- TlAgS(101) (No. 62), terminated by Ag over Tl$_{2}$S: r2SCAN meta-GGA mean tensile surface stress (τ$_{11}$ + τ$_{22}$)/2 -0.3 N/m
- BaPt$_{2}$InSn(010) (No. 11), terminated by BaPt$_{2}$InSn over BaPt$_{2}$InSn: r2SCAN meta-GGA mean tensile surface stress (τ$_{11}$ + τ$_{22}$)/2 1.4 N/m
- SrNi$_{2}$Rh$_{3}$(10-11) (No. 191), terminated by a half layer of Rh over Ni: r2SCAN meta-GGA mean tensile surface stress (τ$_{11}$ + τ$_{22}$)/2 0.9 N/m
- BaBi$_{2}$O$_{5}$(021) (No. 63), terminated by O over Ba: r2SCAN meta-GGA mean tensile surface stress (τ$_{11}$ + τ$_{22}$)/2 1.4 N/m
- L21 Ni$_{2}$MnIn(110), terminated by Ni$_{2}$MnIn over Ni$_{2}$MnIn: r2SCAN meta-GGA mean tensile surface stress (τ$_{11}$ + τ$_{22}$)/2 2.7 N/m
- cubic Ag2O (Pn-3m), (221) surface, ending in half a plane of Ag over O: r2SCAN meta-GGA mean tensile surface stress (τ$_{11}$ + τ$_{22}$)/2 0.8 N/m
- U3Si (I4/mcm), (101) surface, ending in U over USi: r2SCAN meta-GGA mean tensile surface stress (τ$_{11}$ + τ$_{22}$)/2 0.2 N/m
- Ti$_{2}$Ni$_{2}$Ir$_{2}$ZnAl(001) (No. 115), terminated by a half layer of TiZn over NiIr: r2SCAN meta-GGA mean tensile surface stress (τ$_{11}$ + τ$_{22}$)/2 0.6 N/m
- half-Heusler TbNiSb(110) (No. 216), terminated by TbNiSb over TbNiSb: r2SCAN meta-GGA (remark: 4f levels left out) mean tensile surface stress (τ$_{11}$ + τ$_{22}$)/2 1.1 N/m
- EuPdCd(001) (No. 62), terminated by Cd over Pd: r2SCAN meta-GGA mean tensile surface stress (τ$_{11}$ + τ$_{22}$)/2 0.7 N/m
- CrAs(10-10) (No. 194), terminated by As over 2 Cr: r2SCAN meta-GGA mean tensile surface stress (τ$_{11}$ + τ$_{22}$)/2 0.3 N/m
- P2 Pr1 Ru2 (#139), (103) surface, terminated by Ru over P: r2SCAN meta-GGA mean tensile surface stress (τ$_{11}$ + τ$_{22}$)/2 1.6 N/m
- palmierite-type Ba$_{3}$V$_{2}$O$_{8}$(0001), terminated by Ba over 3 O: r2SCAN meta-GGA mean tensile surface stress (τ$_{11}$ + τ$_{22}$)/2 0.7 N/m
- FeSiB(001) (No. 12), terminated by Si over Fe: r2SCAN meta-GGA mean tensile surface stress (τ$_{11}$ + τ$_{22}$)/2 0.9 N/m
- hexagonal Co$_{3}$N(11-21), terminated by a half layer of N over 3 Co: r2SCAN meta-GGA mean tensile surface stress (τ$_{11}$ + τ$_{22}$)/2 1.6 N/m
- Na$_{2}$CuCrF$_{7}$(110) (No. 62), terminated by a half layer of F over F, F, 2 F, 2 F, Na$_{4}$Cu$_{2}$Cr$_{2}$, 2 F, 2 F, F, F, 2 F and F: r²SCAN+U mean tensile surface stress (τ$_{11}$ + τ$_{22}$)/2 1.3 N/m
- Sc$_{2}$V$_{2}$O$_{7}$(010) (No. 2), terminated by O over O, Sc, V, O and O: r²SCAN+U mean tensile surface stress (τ$_{11}$ + τ$_{22}$)/2 0.4 N/m
- ScGa$_{2}$(001) (No. 74), terminated by 2 Ga over Sc: r2SCAN meta-GGA mean tensile surface stress (τ$_{11}$ + τ$_{22}$)/2 1.0 N/m
- Ag2RuO2F4 (C2/m), (20-1) surface, ending in 2 F over Ag: r²SCAN+rVV10 mean tensile surface stress (τ$_{11}$ + τ$_{22}$)/2 -0.3 N/m
- Mg5Pd6Si (Cmmm), (021) surface, ending in half a plane of Mg over Pd: r2SCAN meta-GGA mean tensile surface stress (τ$_{11}$ + τ$_{22}$)/2 1.8 N/m
- NaCl-type AmSb(111), terminated by a half layer of Sb over Am: r²SCAN+rVV10 mean tensile surface stress (τ$_{11}$ + τ$_{22}$)/2 -0.2 N/m
- SnGeO$_{3}$(210) (No. 14), terminated by 2 O over Sn$_{2}$Ge$_{2}$: r²SCAN+rVV10 mean tensile surface stress (τ$_{11}$ + τ$_{22}$)/2 0.2 N/m
- SrCuO$_{2}$(O$_{2}$) (No. 2), (001) facet, terminated by O over O and SrO: r2SCAN meta-GGA mean tensile surface stress (τ$_{11}$ + τ$_{22}$)/2 0.4 N/m
- Cr$_{2}$IrB$_{2}$(100) (No. 58), terminated by Cr over IrB$_{2}$: r2SCAN meta-GGA mean tensile surface stress (τ$_{11}$ + τ$_{22}$)/2 1.4 N/m
- Zr$_{4}$N$_{3}$(31-1) (No. 12), terminated by Zr$_{4}$N$_{3}$ over Zr$_{4}$N$_{3}$: r2SCAN meta-GGA mean tensile surface stress (τ$_{11}$ + τ$_{22}$)/2 3.8 N/m
- gamma-CuMoO4 (P-1), (01-1) surface, ending in 3 O over 3 Mo: r2SCAN meta-GGA mean tensile surface stress (τ$_{11}$ + τ$_{22}$)/2 0.5 N/m
- Zr$_{2}$NiPdCu$_{2}$In$_{2}$(001) (No. 115), terminated by a half layer of PdCu over ZrIn: r2SCAN meta-GGA mean tensile surface stress (τ$_{11}$ + τ$_{22}$)/2 2.0 N/m
- Al$_{2}$IrO$_{6}$(110) (No. 136), terminated by O (out of 3 O) over 2 O (out of 3 O) and Al$_{4}$Ir$_{2}$O$_{6}$: r2SCAN meta-GGA mean tensile surface stress (τ$_{11}$ + τ$_{22}$)/2 1.6 N/m
- gamma′-Fe4N (Pm-3m), (111) surface, ending in half a plane of N over 4 Fe: r2SCAN meta-GGA mean tensile surface stress (τ$_{11}$ + τ$_{22}$)/2 1.5 N/m
- La$_{2}$Rh$_{2}$Ga(010) (No. 64), terminated by La over Rh: r2SCAN meta-GGA mean tensile surface stress (τ$_{11}$ + τ$_{22}$)/2 1.2 N/m
- Ag$_{2}$Au$_{3}$Ga$_{2}$(31-1) (No. 12), terminated by AuGa over Ag: r2SCAN meta-GGA mean tensile surface stress (τ$_{11}$ + τ$_{22}$)/2 2.2 N/m
- Sc2Cr4Si5 (Ibam), (010) surface, ending in Si over Cr: r2SCAN meta-GGA mean tensile surface stress (τ$_{11}$ + τ$_{22}$)/2 0.4 N/m